1. α-cristobalite SiO2(101) with 4.9 single silanols per nm², C atom (in C10H10O3Sc; bonded to H, 2 C and Sc; C-C 1.41 to 1.42 Å, C-Sc 2.45 Å; one of 5 alike) of the adsorbed product of the step O-Sc(C5H5)2* + O3 → O-Sc(C5H5)(C5H5O3)* (earlier: ScCp3 binds at O-H and loses Cp as CpH), coverage 0.61 per nm²: r2SCAN on r2SCAN+rVV10 geometries (remark: the product may have lower forms) Bader charge of C (ground state) -0.18 e, Bader charge of C (with the core hole, counting its charge) -1.29 e, adsorbate's gain of Bader electrons with the core hole (which overstates the charge transfer) 0.10, range of the initial-state C 1s shifts over the like atoms (highest less lowest) 0.10 eV